DFT (PBE) run on M'-YTaO4 [No. 13], +1.6% (001) biaxial strain finished: lowest optical phonon at the zone centre (negative if imaginary) = 85.80 cm⁻¹, mean electronic relative permittivity = 4.590, long-wavelength refractive index (mean over directions) = 2.142
PBEsol+D3 run on KRbAu2 [Fm-3m], -2.4% biaxial strain in the (001) plane finished: lowest optical phonon at the zone centre (negative if imaginary) = 52.16 cm⁻¹
DFT (PBE) run on BaSnHf2O6 [No. 123] finished: lowest optical phonon at the zone centre (negative if imaginary) = -125.9 cm⁻¹
rigid-ion Morse (force field) run on ordered Ba0.5Sr0.5O [No. 166], shear strain of +0.75% between the [0001] and [11-20] directions finished: lowest optical phonon at the zone centre (negative if imaginary) = 103.7 cm⁻¹
DFT (PBE) run on ordered In0.6Ga0.4N [No. 160] finished: lowest optical phonon at the zone centre (negative if imaginary) = 55.46 cm⁻¹
CHGNet 0.3.0 (machine-learned potential) run on ordered Ca0.5Sr0.5O2 [No. 97] finished: lowest optical phonon at the zone centre (negative if imaginary) = 104.9 cm⁻¹
SevenNet-l3i5 (machine-learned potential) run on Ni2STe [P-6m2] finished: lowest optical phonon at the zone centre (negative if imaginary) = -66.90 cm⁻¹
DFT-LDA run on MoSiC2 [P3m1], +3% uniaxial strain along [0001] finished: lowest optical phonon at the zone centre (negative if imaginary) = 159.3 cm⁻¹
PET-OMat-S (machine-learned potential) run on W2PtNi [Pmmm], +1.5% biaxial strain in the (001) plane finished: lowest optical phonon at the zone centre (negative if imaginary) = 63.69 cm⁻¹
rev-vdW-DF2 run on SSeI4 [No. 65], at 2 gigapascals finished: lowest optical phonon at the zone centre (negative if imaginary) = -177.8 cm⁻¹
DFT (PBEsol) run on ordered LiCl0.8Br0.2 [No. 139] finished: lowest optical phonon at the zone centre (negative if imaginary) = 64.12 cm⁻¹, mean electronic relative permittivity = 3.163
SevenNet-l3i5+D3(BJ) (machine-learned potential) run on InTe [P-6m2] finished: lowest optical phonon at the zone centre (negative if imaginary) = 19.43 cm⁻¹
DFT (PBEsol) run on MgSnN2 [No. 156] finished: lowest optical phonon at the zone centre (negative if imaginary) = 126.5 cm⁻¹
r2SCAN meta-GGA run on ordered MgHf0.5Zr0.5O3 [No. 123] finished: lowest optical phonon at the zone centre (negative if imaginary) = -263.7 cm⁻¹
DFT (PBE) run on Zr2Se3S3, sheet finished: lowest optical phonon at the zone centre (negative if imaginary) = 15.86 cm⁻¹
DFT (PBE) run on NbPO5 [P4/nmm] finished: lowest optical phonon at the zone centre (negative if imaginary) = 55.83 cm⁻¹
r2SCAN meta-GGA run on SrIn2As2 [No. 194], -2.4% axial strain in the [11-20] direction finished: lowest optical phonon at the zone centre (negative if imaginary) = 32.87 cm⁻¹
DFT (PBEsol) run on Sc2O3 [No. 167], -1% axial strain in the [0001] direction finished: lowest optical phonon at the zone centre (negative if imaginary) = 208.9 cm⁻¹, mean electronic relative permittivity = 4.835, long-wavelength refractive index (mean over directions) = 2.199, birefringence (extraordinary less ordinary index) = -0.091; vs experiment: unstrained Sc2O3 (Ia-3): electronic permittivity 4 (from n squared), refractive index 1.994 (at 589 nm)
PET-OMat-S (machine-learned potential) run on Si2CGe [No. 156], -1.2% axial strain in the [0001] direction finished: lowest optical phonon at the zone centre (negative if imaginary) = 130.7 cm⁻¹
PET-OMAD-S (machine-learned potential) run on InYSb2N4 [No. 25] finished: lowest optical phonon at the zone centre (negative if imaginary) = -248.9 cm⁻¹
SevenNet-l3i5 (machine-learned potential) run on SnGeSiO6 [P2] finished: lowest optical phonon at the zone centre (negative if imaginary) = -96.93 cm⁻¹
PET-OMAD-S (machine-learned potential) run on B2 NiAl, -2% axial strain in the [111] direction finished: lowest optical phonon at the zone centre (negative if imaginary) = 292.6 cm⁻¹
PET-OMat-S (machine-learned potential) run on CoSe [P63/mmc], on the lattice of TiSe finished: lowest optical phonon at the zone centre (negative if imaginary) = -121.9 cm⁻¹
PET-OMat-S (machine-learned potential) run on Li4ScNbN4 [No. 10] finished: lowest optical phonon at the zone centre (negative if imaginary) = -181.5 cm⁻¹